First-principles data

* Zr₂Ti₄GeAs₂ (space group No. 38), (001) biaxial strain, ε = +1%: WC density of states within about 0.2 eV of the Fermi level 0.512 states/eV per atom
* Ge₂TeSe₆ (space group No. 12): LDA density of states within about 0.2 eV of the Fermi level 0.166 states/eV per atom
* LiMgIr₄Sn₄ (space group No. 25), (001) biaxial strain, ε = -0.75%: r²SCAN density of states within about 0.2 eV of the Fermi level 0.384 states/eV per atom, mean in-plane stress, positive in tension -1.287 GPa
* Ga3BN3P (space group Cm), at 6 GPa: GGA-PBEsol density of states within about 0.2 eV of the Fermi level 0.048 states/eV per atom
* Pt5Ni4Co (space group P4/mmm): GGA-PBEsol density of states within about 0.2 eV of the Fermi level 1.433 states/eV per atom, spin polarisation near the Fermi level -42.54 %, largest spin moment on one atom 1.867 μB, magnetocrystalline anisotropy (positive for an easy axis) 0.600 meV/atom, magnetocrystalline anisotropy per volume (positive for an easy axis) 7.483 MJ/m³, orbital moment of the most magnetic element 0.070 μB
* Ni₂CuSn (space group No. 225), uniaxially strained by +3% along [110], zero transverse strain: HSE06 density of states within about 0.2 eV of the Fermi level 0.380 states/eV per atom, mean Fermi velocity 8.883 10⁵ m/s, energy relative to the unstrained cell 8.823 meV/atom, uniaxial stress, positive in tension 6.972 GPa
* Zr₂PdNiCu₂In₂ (space group No. 115): AM05 density of states within about 0.2 eV of the Fermi level 0.423 states/eV per atom
* MgCo4In3 (space group P4/mmm): LDA (VWN) density of states within about 0.2 eV of the Fermi level 0.496 states/eV per atom
* Nb₂AgCo₃ (space group No. 166): mBEEF (remark: doubtful: the average over energy may be far from the value at the Fermi level itself, and can even change the other way) density of states within about 0.2 eV of the Fermi level 1.298 states/eV per atom
* Ta₃Cr₅ (space group No. 65), +3% axial strain in the [010] direction: revTPSS density of states within about 0.2 eV of the Fermi level 0.697 states/eV per atom
* V2GaC (space group P63/mmc): MS-B86bl density of states within about 0.2 eV of the Fermi level 0.570 states/eV per atom
* CdZn₂BiSb (space group No. 164), (0001) biaxial strain, ε = -0.5%: GGA-PBEsol density of states within about 0.2 eV of the Fermi level 0.342 states/eV per atom, energy relative to the unstrained cell 0.454 meV/atom, mean in-plane stress, positive in tension -0.478 GPa
* Hf₂V₃Cu (space group No. 166): r²SCAN density of states within about 0.2 eV of the Fermi level 1.022 states/eV per atom
* Ni₅Si (space group No. 189): vdW-DF-C09 density of states within about 0.2 eV of the Fermi level 1.254 states/eV per atom
* V₃Cr₃Sb₂ (space group No. 155), at 20 GPa: rSCAN density of states within about 0.2 eV of the Fermi level 0.686 states/eV per atom
* VFeNi2 (space group P4/mmm), +1% biaxial strain in the (001) plane: LDA (remark: doubtful) density of states within about 0.2 eV of the Fermi level 0.842 states/eV per atom, mean Fermi velocity 1.857 10⁵ m/s, spin polarisation near the Fermi level -84.89 %, largest spin moment on one atom 1.344 μB